crystal	symmetry	functional	result
KFeSiO4	P21, monoclinic	r2SCAN+U+rVV10, with HSE06's ε∞	largest g_33 over all crystal orientations 113.8 mV m/N; largest squared coupling factor of the longitudinal thickness mode 11.1 %; largest squared coupling factor of the thickness-shear mode 7.2 %; (e31,f²/ε)_max 7.4 GPa
MgNiP2O7	Cc, monoclinic	r2SCAN+U, with HSE06's ε∞	largest g_33 over all crystal orientations 169.7 mV m/N
PbBiFeHfO6	R3, rhombohedral	r2SCAN+U, with HSE06's ε∞	largest g_33 over all crystal orientations 71.2 mV m/N; largest squared coupling factor of the longitudinal thickness mode 25.7 %; largest squared coupling factor of the thickness-shear mode 30.0 %; (e31,f²/ε)_max 15.6 GPa
Cr(IO3)(SeO3)	P3	r2SCAN+U, with HSE06's ε∞	largest g_33 over all crystal orientations 382.4 mV m/N; largest squared coupling factor of the longitudinal thickness mode 33.4 %; largest squared coupling factor of the thickness-shear mode 14.9 %; (e31,f²/ε)_max 1.9 GPa